PBE predicts that rock-salt AgF (Fm-3m) has a mean Fermi velocity of 2.099 10⁵ m/s.